According to SevenNet-0 (machine-learned potential), Li4CaCdGe2 (R-3m) (+2% biaxial strain in the (0001) plane) has a strain energy of 3.140 meV atom⁻¹ and a mean in-plane stress σ_∥ (positive = tensile) of 1.348 GPa.
According to MEAM (force field), Ni3Al4 (C2/m) (-1% uniaxial strain along [010]) (remark: doubtful: it relaxed to a cell whose proportions differ from the given one's by over 8%) has a strain energy of 0.511 meV atom⁻¹ and a uniaxial stress σ (positive in tension) of -1.153 GPa.
At the SevenNet-l3i5+D3(BJ) (machine-learned potential) level, Ba3HfO9Ti2 (Amm2, no. 38) (uniaxially strained by -1.2% along [001]) shows a strain energy of 1.140 meV atom⁻¹ and a uniaxial stress σ (positive in tension) of -2.245 GPa.
According to PET-OMAD-S (machine-learned potential), MgTl3 (P63/mmc, no. 194) (uniaxially strained by -3% along [11-20]) has a strain energy of 1.582 meV atom⁻¹ and a uniaxial stress σ (positive in tension) of -0.698 GPa.
At the PET-OMat-S (machine-learned potential) level, BrGeI2Rb (Cm, no. 8) (uniaxially strained by +3.6% along [001]) shows a strain energy of 1.617 meV atom⁻¹ and a uniaxial stress σ (positive in tension) of 0.298 GPa.
At the PET-MAD-S 1.6 (machine-learned potential) level, C54 titanium digermanide (Fddd, no. 70) (strained +3.6% in shear between [010] and [001]) shows a strain energy of 4.633 meV atom⁻¹ and a shear stress component of 2.642 GPa.
At the MACE-MPA-0+D3(BJ) (machine-learned potential) level, zinc tin trioxide (C2/m, no. 12) (uniaxially strained by +1.2% along [010]) shows a strain energy of 1.091 meV atom⁻¹ and a uniaxial stress σ (positive in tension) of 2.333 GPa.
At the r2SCAN meta-GGA level, NaSrIn3P4 (P-43m) (+3% biaxial strain in the (001) plane) shows a strain energy of 10.66 meV atom⁻¹ and a mean in-plane stress σ_∥ (positive = tensile) of 2.022 GPa.
At the MACE-MPA-0+D3(BJ) (machine-learned potential) level, NaAlAsI (Fmmm) (+1% biaxial strain in the (010) plane, other dimensions held) shows a strain energy of 1.270 meV atom⁻¹ and a mean in-plane stress σ_∥ (positive = tensile) of 0.762 GPa.
According to PBE+D3(BJ), Al2MgO6Sn (P-3m1, no. 164) (biaxially strained by -3% in the (0001) plane, cell otherwise fixed) has a strain energy of 27.40 meV atom⁻¹ and a mean in-plane stress σ_∥ (positive = tensile) of -13.40 GPa.
At the PET-OMat-S (machine-learned potential) level, CoGe2NiTi2 (Pmn21, no. 31) (+1.2% (001) biaxial strain) shows a strain energy of 2.679 meV atom⁻¹ and a mean in-plane stress σ_∥ (positive = tensile) of 2.551 GPa.
At the DFT-LDA level, a 2D slab of carbon (-0.5% in-plane uniaxial strain perpendicular to the shortest lattice vector) (remark: doubtful: the k-mesh, or the interpolation on it, may be too coarse) shows a strain energy of 0.399 meV atom⁻¹ and a uniaxial stress (tension positive) of -1.366 N/m.
According to PET-OMat-S (machine-learned potential), Fe3CoPdNi7 (Pmm2) (+0.75% biaxial strain in the (001) plane) has a strain energy of 0.779 meV atom⁻¹ and a mean in-plane stress σ_∥ (positive = tensile) of 1.436 GPa.
At the DFT-LDA level, Hg2IO (C2/c, no. 15) (uniaxially strained by +1.6% along [100]) shows a strain energy of 1.176 meV atom⁻¹ and a uniaxial stress σ (positive in tension) of 0.999 GPa.
At the PET-MAD-S 1.6 (machine-learned potential) level, InMg10Tl (C2, no. 5) (-2.4% (001) biaxial strain) shows a strain energy of 5.563 meV atom⁻¹ and a mean in-plane stress σ_∥ (positive = tensile) of -1.631 GPa.
At the PET-OMat-S (machine-learned potential) level, Mn2Ni5Pt (Cmmm, no. 65) (+2% uniaxial deformation along [100], cell otherwise fixed) shows a strain energy of 3.569 meV atom⁻¹ and a uniaxial stress σ (positive in tension) of 4.713 GPa.